Computed values

Q: What does PBE+D3(BJ) give for monoclinic ordered WS1.5Se0.5 (Pm)?
A: The cell length a is 7.142 angstrom, the b is 3.188 angstrom, the unit-cell parameter c is 9.660 angstrom, the theoretical density is 8.311 g/cm3, the mean nearest-neighbour distance is 2.426 angstrom and the lattice angle β of the conventional cell is 99.50 degrees.

Q: What does GGA-PBEsol give for Nb substituting for Sb in costibite CoSbS (Pmn21) (1 in 8)?
A: The cell length a is 3.593 angstrom, the b is 4.754 angstrom, the unit-cell parameter c is 5.741 angstrom, the average nearest-neighbor distance at the 4-coordinate dopant site is 2.383 angstrom and the volume change per atom is -0.558 %.